DFT results

With MACE-MPA-0 (machine-learned potential), we obtain for neutral interstitial N in Al2 In6 N5 P3 in Cm, monoclinic (32-site supercell, all Δμ = 0 relative to the elemental phases) an E_f of 1.58 eV.
Calculations on a neutral C vacancy in HfTaC2 in R-3m (28-atom cell, from the pure elements) with rev-vdW-DF2 (remark: doubtful: it includes the strain energy of another functional's geometry) yield an E_f of 1.21 eV.